Computed values

rev-vdW-DF2 predicts that the band of the symmetric C-H stretch of CH3 bonded to N (6 modes per cell) at the reacting site after the step B-O-H* + Hf(NMe2)4 → B-O-Hf(NMe2)3* + HNMe2 (earlier: BCl3 binds at O-H and loses Cl as HCl, then H2O replaces the grafted group's Cl with OH, releasing HCl (twice)) on alpha-cristobalite SiO2 (101) surface carrying 4.9 × 10¹⁴ single silanols/cm² (simulation cell of 1.6 nm²) (remark: the product may have lower forms) has a mean bond distance of the stretching bonds of 1.110 Å.